* ordered Hg₀.₅Cd₀.₅Se (space group P3m1), (11-20) facet, thickness t = 6.6 Å: HSEsol calculated smallest direct gap 2.076 eV
* cubic GaV₄S₈, (001) facet, thickness t = 4.8 Å: PBEsol net magnetic moment μ 0.23 μ_B/atom
* GaAl₂P₂As (space group P3m1), (11-20) facet, thickness t = 7.8 Å: SCAN electron affinity 4.19 eV
* HgCdTeSe (space group R3m): HSE06 calculated electronic band gap 0.15 eV
* Si₄C (space group I-4m2): r2SCAN DOS near E_F (about ±0.4 eV) 0.074 states/eV per atom
* Pt₅PdFe₂ (space group Fmmm): r2SCAN (remark: doubtful: it includes the strain energy of another functional's geometry) formation energy per atom -0.24 eV atom⁻¹
* B₂CTe, isolated sheet: r2SCAN (remark: doubtful) electron work function 2.92 eV
* TaAs₂ (space group C2/m), (100) facet, thickness t = 16.2 Å: r2SCAN E_surf 1.62 J m⁻²
* ZrHfCN (space group R3m), (11-20) facet, thickness t = 4.9 Å: PBEsol ⟨d_NN⟩ 2.212 Å, extent of the slab's atomic coordinates along the surface normal 3.300 Å, closest atom–atom distance 2.171 Å
* SnCsI₂Br perovskite (space group P4/mmm): r2SCAN (remark: doubtful: the cell and its end members may not have kept one structure) ΔE_mix vs. Pm-3m CsSnI₃ and Pm-3m CsSnBr₃ 3.177 meV/atom
* Co₄Fe₃MnP₄ (space group Pm): SevenNet-l3i5 (machine-learned potential) bulk modulus B 144 GPa
* Ni3Sn (space group P63/mmc): LDA (VWN) (remark: doubtful) DOS near E_F (about ±0.2 eV) 0.630 states/eV per atom
* Cu₂H (space group C2/m), neutral copper vacancy, supercell of 36 atoms, under hydrogen-rich conditions: PBE ΔE_f 0.55 eV
* CuAl (space group R-3m), (10-10) facet, thickness t = 4.0 Å: PBEsol electron work function 4.52 eV
* WN (space group P6₃mc), (10-10) facet, thickness t = 7.5 Å: LDA DOS near E_F (about ±0.4 eV) 0.570 states/eV per atom
* Ge₄Si₃C (space group Pm), antimony replacing germanium (site 2 of 4), doped with 6.25% antimony: PBE unit-cell edge length a 6.605 Å, b-axis lattice constant 3.816 Å, cell parameter along the c axis 6.603 Å, avg. dopant–NN distance (4 neighbors) 2.597 Å, lattice volume change on a per-atom basis 1.851 %
* Ni₂SbTe₂ (space group P6₃/mmc), (11-20) facet, thickness t = 7.8 Å: PBE E_surf 0.70 J m⁻²
* ordered W₀.₅Mo₀.₅ (space group Imma), (010) facet, thickness t = 6.7 Å: PET-OMat-S (machine-learned potential) E_surf 3.04 J m⁻²
* CSi₃ (space group R3m), (11-20) facet, thickness t = 5.0 Å: Tersoff (force field) E_surf 1.11 J m⁻²
* SnSb₂S₂Te₂, neutral sulfur antisite on the tellurium site (next to 3 Sb) in a sheet, supercell of 28 atoms at an in-plane biaxial strain of -0.5%: r2SCAN (remark: doubtful) ionization potential (IP) 4.63 eV
* ordered Ta₀.₅Nb₀.₅W (space group C2/c): PBE unit-cell edge length a 6.481 Å, b-axis lattice constant 9.154 Å, cell parameter along the c axis 5.583 Å, crystallographic density D_x 15.68 g/cc, ⟨d_NN⟩ 2.792 Å, lattice parameter β (conventional cell) 124.9 °
* Ga2AlInO6 (space group R3): MACE-MPA-0 (machine-learned potential) formation energy per atom -2.19 eV atom⁻¹
* InScO₃ (space group R-3), (0001) facet, thickness t = 18.9 Å: HSE06 ionization potential (IP) 7.14 eV
* SnMgO₃ (space group C2/m), (001) facet, thickness t = 6.0 Å: SevenNet-0 (machine-learned potential) E_surf 0.84 J m⁻²